Simulation summary

HSE06 hybrid DFT gives Ta on Ga's site in zinc-blende GaAs (space group F-43m) (charge +1, spin 1/2, about D2d symmetry, nucleus: As with 4 Ga at 2.44 to 2.46 Å, 6.2 Å from the atom with the most spin, mean of 8 alike) (remark: the isotropic part lacks core polarization; in a test radical the isotropic part was over 25% off the all-electron value) an A_iso(⁷⁵As) of 5.79 MHz and a ⁷⁵As anisotropic hyperfine constant b (A∥ = a + 2b) of 0.64 MHz.
r²SCAN on HSE06 geometries predicts that an As-on-N substitution neighboring a Fe-on-Ga substitution in GaN (gallium(III) nitride) (charge 0, spin 5/2, about C3v symmetry, nucleus: As with 3 Ga at 2.27 Å and 1 Fe at 2.30 Å, part of the defect, 2.3 Å from the atom with the most spin) (remark: the isotropic part lacks core polarization; in a test radical the isotropic part was over 25% off the all-electron value) has an A_iso(⁷⁵As) of 74.6 MHz and a ⁷⁵As anisotropic hyperfine constant b (A∥ = a + 2b) of 9.51 MHz.
r²SCAN on HSE06 geometries gives As on Si's site next to F on C's site in 4H-SiC (space group P63mc) (4H polytype, charge +1, spin 1/2, on the hexagonal site of Si and the quasi-cubic site of C, about C1 symmetry, nucleus: As with 3 C at 1.96 to 2.00 Å, part of the defect, 3.16 Å from the atom with the most spin) (remark: the isotropic part lacks core polarization; in a test radical the isotropic part was over 25% off the all-electron value) an A_iso(⁷⁵As) of 816 MHz and a ⁷⁵As anisotropic hyperfine constant b (A∥ = a + 2b) of 23.0 MHz.